First-principles data

r²SCAN molecular dynamics gives the N primary knock-on atom (PKA) in silicon nitride (Si$_3$N$_4$) (β-Si3N4 structure, off the threefold axes, bonded to 3 Si, 182-atom cell at 0 K, kicked about 3° off [11-20], 60° from pointing at a bonded neighbour, on a line that passes 1.4 Å from the N atom 2.5 Å ahead, one trajectory after a recoil of 24.8 eV) a number of vacant N sites left of 1, a number of vacant Si sites left of 0.00, a number of atoms left out of place (interstitial, shifted or on another element's site) of 2, a number of atoms that took a like atom's site of 0.00 and a final distance of the struck atom from its site of 4.6 Å.